Calculated properties

Formula; Space group; Case; Method; Remark; Highest stable charge [e]; Lowest stable charge [e]
BiSbTe3; P2/m; Ca on Bi's site, an ordered alloy; DD-RSH-CAM; this method missed its lab check; 0.00; -1
CuAu-I GaAlAs2; -; Ir substituting for Ga (Ir_Ga), an ordered alloy; DD-RSH-CAM; a charge may not be stable; 2; -2
Si2CN4; Aea2; interstitial Pd; HSE; "a lower state may be missing; this method missed its lab check"; 2; -2
zinc-blende CdTe; F-43m; B interstitial (B_i); DD-RSH-CAM; "a lower state may be missing; a further charge may be stable; this method missed its lab check"; 3; -1
Dy2O3; Ia-3; lead replacing dysprosium, on the 8a site with 6 O neighbours at a mean 2.28 Å; HSE; this method missed its lab check; 1; -1
2H-MoTe2; P63/mmc; interstitial Li; r²SCAN+rVV10 with HSE06 band edges; a lower state may be missing; 1; 0.00
cubic InAl3As4; P-43m; K substituting for In (K_In), an ordered alloy; HSE; -; 1; -2
zinc-blende ZnSe; -; C substituting for Zn (C_Zn); DD-RSH-CAM; -; 2; -2